| formula | case | functional | remark | result |
|---|---|---|---|---|
| amorphous-phase Ga<sub>2</sub>O<sub>3</sub> | Ga atom (bonded to 4 O; 3.41 Å from the defect) at an O vacancy holding one H (charge +1; as H on metal; the missing O was bonded to 3 Ga; nearest metals Ga at 2.0 Å, Ga at 2.0 Å, Ga at 2.2 Å, Ga at 3.1 Å and Ga at 3.3 Å) | DFT-r2SCAN | such values missed their lab check; a learned potential made the glass | ⁷¹Ga quadrupole coupling C_Q (eQV_zz/h) 19.8 MHz; asymmetry parameter η of the electric field gradient tensor 0.79 |
| non-crystalline In–Ga–Zn oxide with [In]:[Ga]:[Zn] = 1:4:1 | Ga atom (bonded to 4 O at 1.81 to 1.89 Å), no defects, quench #7 | DFT-r2SCAN | such values missed their lab check; a learned potential made the glass | ⁷¹Ga quadrupole coupling C_Q (eQV_zz/h) 12.1 MHz; asymmetry parameter η of the electric field gradient tensor 0.22 |
| a-InGaO (In:Ga = 1:5) | Ga atom (bonded to 4 O; 3.77 Å from the defect) at an O vacancy holding one H (charge -1; as H on metal; the missing O was bonded to 3 Ga; nearest metals Ga at 1.8 Å, Ga at 1.8 Å, Ga at 2.0 Å, Ga at 3.3 Å and Ga at 3.6 Å) | DFT-r2SCAN | such values missed their lab check; a learned potential made the glass; metals trap two of the electrons, and in HSE06 such forms are almost never as stable as charge +1 | ⁷¹Ga quadrupole coupling C_Q (eQV_zz/h) 21.9 MHz; asymmetry parameter η of the electric field gradient tensor 0.46 |
| amorphous Ga-Zn oxide (Ga:Zn = 5:1) | Ga atom (bonded to 4 O and 1 H; to 4 O without the defect; 1.75 Å from the defect) at interstitial H (charge -1; as H on metal; nearest metals Zn at 1.6 Å, Ga at 1.7 Å, Ga at 3.0 Å, Ga at 3.1 Å and Ga at 3.6 Å) | LAK on r2SCAN geometries | such values missed their lab check; a learned potential made the glass; usually not the lowest form at this charge | ⁷¹Ga quadrupole coupling C_Q (eQV_zz/h) -23.3 MHz |
| non-crystalline In–Ga–Zn oxide with [In]:[Ga]:[Zn] = 3:2:1 | Ga atom (bonded to 5 O; to 6 O without the defect; 3.68 Å from the defect) at interstitial H (charge -1; as H on metal; nearest metals Ga at 1.7 Å, In at 2.1 Å, In at 2.1 Å, In at 2.9 Å and Ga at 3.2 Å) | HSE06 on r2SCAN geometries | such values missed their lab check; a learned potential made the glass; usually not the lowest form at this charge | ⁷¹Ga quadrupole coupling C_Q (eQV_zz/h) -18.1 MHz |
| a-GaZnO (Ga:Zn = 2:1) | Ga atom (bonded to 4 O at 1.83 to 1.89 Å), no defects, quench #8 | HSE06 on r2SCAN geometries | such values missed their lab check; a learned potential made the glass | ⁷¹Ga quadrupole coupling C_Q (eQV_zz/h) 19.7 MHz |
| amorphous In-Ga-Zn oxide (In:Ga:Zn = 2:3:1) | Ga atom (bonded to 4 O at 1.81 to 1.92 Å), defect-free, quenched sample 7 | HSE06 on r2SCAN geometries | such values missed their lab check; a learned potential made the glass | ⁷¹Ga quadrupole coupling C_Q (eQV_zz/h) 16.4 MHz |
| a-GaZnO (Ga:Zn = 1:1) | Ga atom (bonded to 4 O; 3.32 Å from the defect) at an O vacancy (charge +2; the missing O was bonded to 2 Ga and 1 Zn; nearest metals Zn at 1.6 Å, Ga at 2.2 Å, Ga at 2.6 Å, Zn at 3.2 Å and Ga at 3.3 Å) | HSE06 on r2SCAN geometries | such values missed their lab check; a learned potential made the glass; includes a lasting rearrangement of the glass | ⁷¹Ga quadrupole coupling C_Q (eQV_zz/h) -15.6 MHz |
| amorphous In-Ga oxide (In:Ga = 1:2) | Ga atom (neighbours O at 1.84, 1.89 and 1.91 Å; H at 1.52 Å; nearest metal Ga at 2.68 Å; 1.52 Å from the defect) at an O vacancy holding one H (charge -1; as H on metal; the missing O was bonded to 2 In and 2 Ga; nearest metals In at 1.8 Å, Ga at 2.0 Å, In at 2.1 Å, Ga at 2.5 Å and Ga at 3.7 Å) | HSE06 on r2SCAN geometries | such values missed their lab check; a learned potential made the glass; metals trap two of the electrons, and in HSE06 such forms are almost never as stable as charge +1; the sign means little, as η is near 1 | ⁷¹Ga quadrupole coupling C_Q (eQV_zz/h) 28.4 MHz; asymmetry parameter η of the electric field gradient tensor 0.93 |
| amorphous-phase InGaZnO<sub>4</sub> | Ga atom (bonded to 4 O; to 5 O without the defect; 2.15 Å from the defect) at an O vacancy with one H 2.3 Å away (charge -1; as H on metal; the missing O was bonded to 3 In and 1 Ga; the metals nearest to the vacant site are In at 1.9 Å, In at 1.9 Å, Ga at 2.1 Å, In at 2.6 Å and Ga at 3.6 Å) | DFT-r2SCAN | such values missed their lab check; a learned potential made the glass; it may ionize in a larger cell; metals trap two of the electrons, and in HSE06 such forms are almost never as stable as charge +1 | ⁷¹Ga quadrupole coupling C_Q (eQV_zz/h) 20.6 MHz; asymmetry parameter η of the electric field gradient tensor 0.68 |
| a-InGaO (In:Ga = 1:1) | Ga atom (bonded to 4 O; to 5 O without the defect; 2.41 Å from the defect) at an O vacancy (charge 0; the missing O was bonded to 3 In and 1 Ga; nearest metals In at 1.6 Å, In at 2.0 Å, Ga at 2.4 Å, In at 2.4 Å and In at 3.7 Å) | DFT-r2SCAN | such values missed their lab check; a learned potential made the glass | ⁷¹Ga quadrupole coupling C_Q (eQV_zz/h) 26.9 MHz; asymmetry parameter η of the electric field gradient tensor 0.52 |
| a-GaZnO (Ga:Zn = 1:2) | Ga atom (bonded to 4 O; 3.38 Å from the defect) at an O vacancy holding two H (charge 0; as two H on metals; the missing O was bonded to 2 Ga and 1 Zn; nearest metals Zn at 1.7 Å, Ga at 2.3 Å, Ga at 2.3 Å, Zn at 3.4 Å and Ga at 3.4 Å) | HSE06 on r2SCAN geometries | such values missed their lab check; a learned potential made the glass | ⁷¹Ga quadrupole coupling C_Q (eQV_zz/h) 16.6 MHz |